DFT results

Compound, Space group, Theory, "Energy of mixing ΔE_mix (reference states: AlAs and AlN, both in space group F-43m) [meV per atom]"
Al8AsN7, "F-43m, No. 216", SCAN+rVV10, 271.3